First-principles data

GeRh₂ (space group I4/mmm)
functional: r²SCAN
magnetic moment per atom: 0.0 Bohr magnetons per atom

C₅Ta₄Ti (space group C2/m)
functional: r²SCAN+rVV10
ρ: 12.70 g/cm^3
decomposition energy ΔEd (compound minus competing phases): -15 meV per atom
E_coh: 8.50 eV/atom
N(EF): 0.25 per eV per atom

BBeNaPt₂ (space group Fdd2)
functional: GGA-PBE
magnetic moment per atom: 0.0 Bohr magnetons per atom

stannite Cu2MnSnSe4 (space group I-42m)
functional: HSE
enthalpy of formation: -0.6 eV/atom